Calculated properties

tetragonal Ru3Ir2NiAl2 (space group P4/mmm, no. 123), (110)-oriented surface, 3.9 Å thick film by HSE06 (remark: doubtful: it includes the strain energy of another functional's geometry) -> surface energy 2.77 J/m2
monoclinic InNbO4, Cd(In), sublattice concentration 1/4 by vdW-DF2 -> net spin moment of the cell 1 μB, largest spin moment on one atom 0.135 μB
trigonal MgRhGa (space group P31m, no. 157), V(Rh)× (next to 6 Ga and 3 Mg), supercell of 27 atoms by HSEsol -> density of states within about 0.4 eV of the Fermi level 0.281 states/eV per atom
PtNiAl3 (space group P3m1), neutral Al vacancy (site 1 of 9), 45-atom cell, from the pure elements by rev-vdW-DF2 (remark: doubtful: it includes the strain energy of another functional's geometry) -> defect formation energy 3.08 eV
monoclinic CrFe2Pd8 (space group C2/m, no. 12) by r2SCAN (remark: not the ground state) -> density of states within about 0.4 eV of the Fermi level 0.823 states/eV per atom, spin polarisation near the Fermi level -6.99 %, largest spin moment on one atom 3.543 μB
Sc2GaSn3, (001) film, about 8 Å thick (on the ordered crystal's own axes) by PBEsol (remark: doubtful) -> density of states within about 0.2 eV of the Fermi level 0.735 states/eV per atom
orthorhombic TeSeO4 (space group Pmc21, no. 26) by HSE06+D3 (remark: doubtful: the cell and its end members may not have kept one structure) -> energy of mixing from SeO2 and TeO2 in the Pmc21 structure -6.003 meV/atom
Ca2Pd2Si (space group Fdd2), neutral Si vacancy, 30-atom cell, from the pure elements by MS1 (remark: doubtful: it includes the strain energy of another functional's geometry) -> defect formation energy 2.28 eV
orthorhombic Au3Ag (space group Cmmm, no. 65), Ag(i)×, supercell of 32 atoms by PBEsol -> density of states within about 0.4 eV of the Fermi level 0.265 states/eV per atom
Ca2Au3Ag (space group Fmmm) by PBEsol -> density of states within about 0.4 eV of the Fermi level 0.350 states/eV per atom
tetragonal YScZnIn (space group P42/mmc, no. 131) by r²SCAN+SOC -> energy of formation -0.47 eV/atom
monoclinic Co3Ag2Cu3 (space group Cm, no. 8), Co(Ag)× (site 2 of 2), supercell of 24 atoms by MS0 -> density of states within about 0.4 eV of the Fermi level 0.434 states/eV per atom, spin polarisation near the Fermi level -31.81 %, net spin moment of the cell 18.56 μB, largest spin moment on one atom 1.908 μB